Q: What does SCAN give for Mg2Zn3O5 (Cm)?
A: The electron band mass is 0.27 m₀.

Q: What does optB88-vdW give for Na₂YAuCl₆ (#225) (pressure: 4 GPa)?
A: The electron band mass is 0.42 m₀.